Computed values

According to HSE06 hybrid DFT, cesium gadolinium yttrium oxide (Cs2GdYO4) (#164) has a theoretical Eg of 4.20 eV.

At the r2SCAN+rVV10 shifted to the HSE06 gap level, rubidium beryllium scandium selenide (RbBeScSe3) (#63) shows a theoretical absorption onset relative to the band gap of 0.09 eV, an absorption threshold for vertical transitions at α = 10 μm⁻¹ of 3.12 eV, a direct optical absorption coefficient α at λ = 589 nm of 0.00 per μm and an ideal solar conversion efficiency of a 0.5 micron thick PV cell without phonon-assisted absorption of 10.3 %.

At the r2SCAN+rVV10 level, potassium dysprosium neptunium selenide (K2Dy2NpSe6) (#12) shows a Vzz at the K nucleus of -1.29 ×10²¹ V/m², a (Vxx − Vyy)/Vzz at the K site of 0.05, an abs(CQ) for K of 1.88 MHz and a highest zero-field quadrupole resonance frequency of the K nuclei of 0.941 MHz.

According to r2SCAN meta-GGA, potassium strontium protactinium oxide (K3Sr2PaO6) (#12) has a NN Pa–O separation of 2.21 angstrom, a NN Sr–O separation of 2.54 angstrom and a NN K–O separation of 2.75 angstrom.

According to r2SCAN meta-GGA, UAsS (#129) has a Vzz at the As nucleus of -27.4 ×10²¹ V/m², a (Vxx − Vyy)/Vzz at the As site of 0.00, an abs(CQ) for As of 206 MHz, a highest zero-field quadrupole resonance frequency of the As nuclei of 103 MHz, a Vzz at the S nucleus of -1.64 ×10²¹ V/m² and a (Vxx − Vyy)/Vzz at the S site of 0.00.

According to r2SCAN+rVV10 shifted to the HSE06 gap, PdAsS (Pbcn) has a static refractive index n(0) of 3.46, an electronic dielectric constant of 12.0, a 589 nm refractive index of 4.36, a birefringence Δn at long wavelengths of 0.690, a 589 nm birefringence of 1.085 and an absorption threshold for vertical transitions at α = 1 μm⁻¹ of 1.74 eV.

At the r2SCAN+U level, 12R-Ba4CeMn3O12 shows a conduction-band density-of-states effective mass of 40 m_e, an effective density of states at the conduction band edge at 300 K of 6.4e+21 per cm³, an energy offset of the next same-spin conduction band of 0.00 eV, a hole effective mass of 2.6 m_e, a density-of-states mass md* for holes of 2.3 m_e and an effective DOS Nv (T = 300 K) of 8.6e+19 per cm³.

According to r2SCAN meta-GGA, Y3Cu4Sn4 (Immm) has a Vzz at the Cu nucleus of -1.82 ×10²¹ V/m², a (Vxx − Vyy)/Vzz at the Cu site of 0.69, an abs(CQ) for Cu of 9.68 MHz and a highest zero-field quadrupole resonance frequency of the Cu nuclei of 5.21 MHz.